Zn4S3Se (R3m)
functional: DFT (PBE)
static dielectric constant κ: 9.8

CaTiO3 (P4mm)
functional: DFT (PBE)
static dielectric constant κ: 21.1
lab value: CaTiO3 (Pnma): static permittivity 160 (ceramic, microwave frequency)